Simulation summary

rev-vdW-DF2 predicts that AlH2(Me-amd) adsorbed on Al/Sc-terminated Al3Sc(111) (Me-amd: N,N'-dimethylacetamidinate) (remark: this method missed its lab check on binding energies; some starts fell apart, so it may be short-lived) has a harmonic Gibbs free energy of adsorption at 10 Pa and 200 °C of 0.15 eV, a harmonic Gibbs free energy of adsorption at 10 Pa and 300 °C of 0.50 eV and a harmonic Gibbs free energy of adsorption at 10 Pa and 400 °C of 0.84 eV.
rev-vdW-DF2 predicts that HBr adsorbed on (10-11)-oriented ε-TaN terminated by nitrogen atoms (remark: this method missed its lab check on binding energies) has a harmonic Gibbs free energy of adsorption at 10 Pa and 200 °C of 0.21 eV, a harmonic Gibbs free energy of adsorption at 10 Pa and 300 °C of 0.43 eV and a harmonic Gibbs free energy of adsorption at 10 Pa and 400 °C of 0.64 eV.
r²SCAN+rVV10//rev-vdW-DF2 gives TiI3 adsorbed on the Si-terminated TiSi(210) surface (b < c < a) (remark: the same calculation in rev-vdW-DF2 missed its lab check on binding energies) a harmonic Gibbs free energy of adsorption at 10 Pa and 200 °C of -2.21 eV, a harmonic Gibbs free energy of adsorption at 10 Pa and 300 °C of -1.92 eV and a harmonic Gibbs free energy of adsorption at 10 Pa and 400 °C of -1.63 eV.
optB88-vdW//rev-vdW-DF2 gives HCN on Si-terminated CoSi2(111) (remark: the same calculation in rev-vdW-DF2 missed its lab check on binding energies) a harmonic Gibbs free energy of adsorption at 10 Pa and 200 °C of -0.01 eV, a harmonic Gibbs free energy of adsorption at 10 Pa and 300 °C of 0.25 eV and a harmonic Gibbs free energy of adsorption at 10 Pa and 400 °C of 0.51 eV.
r²SCAN+rVV10//rev-vdW-DF2 gives H2O on Al-terminated RuAl(100) (remark: the same calculation in rev-vdW-DF2 missed its lab check on binding energies) a harmonic Gibbs free energy of adsorption at 10 Pa and 200 °C of 0.41 eV, a harmonic Gibbs free energy of adsorption at 10 Pa and 300 °C of 0.62 eV and a harmonic Gibbs free energy of adsorption at 10 Pa and 400 °C of 0.83 eV.
optB88-vdW//rev-vdW-DF2 gives SiF3N(CH3)2 on Si-terminated NiSi2(111) (remark: the same calculation in rev-vdW-DF2 missed its lab check on binding energies) a harmonic Gibbs free energy of adsorption at 10 Pa and 200 °C of 0.68 eV, a harmonic Gibbs free energy of adsorption at 10 Pa and 300 °C of 0.93 eV and a harmonic Gibbs free energy of adsorption at 10 Pa and 400 °C of 1.18 eV.
RPBE//rev-vdW-DF2 predicts that adsorbed cyclo[CH2CH2CH2CHCH] on the Si-terminated PtSi(011) surface (axes b < a < c) (remark: the same calculation in rev-vdW-DF2 missed its lab check on binding energies) has a harmonic Gibbs free energy of adsorption at 10 Pa and 200 °C of 0.48 eV, a harmonic Gibbs free energy of adsorption at 10 Pa and 300 °C of 0.76 eV and a harmonic Gibbs free energy of adsorption at 10 Pa and 400 °C of 1.04 eV.
optB88-vdW//rev-vdW-DF2 gives CO adsorbed on Sc/Si-terminated ScSi(010) (axes c < a < b) (remark: the same calculation in rev-vdW-DF2 missed its lab check on binding energies; the program warned about an electronic state) a harmonic Gibbs free energy of adsorption at 10 Pa and 200 °C of -0.51 eV, a harmonic Gibbs free energy of adsorption at 10 Pa and 300 °C of -0.27 eV and a harmonic Gibbs free energy of adsorption at 10 Pa and 400 °C of -0.03 eV.